1. glassy InGaZnO4, O atom (bonded to 3 In; 2.73 Å from the defect) at interstitial H (charge +1; as a hydroxyl; nearest metals Ga at 2.3 Å, In at 2.7 Å, In at 2.8 Å, Ga at 2.8 Å and In at 3.0 Å): HSE06 on r²SCAN geometries (remark: such values missed their lab check; a learned potential made the glass) quadrupole coupling C_Q of ¹⁷O 5.39 MHz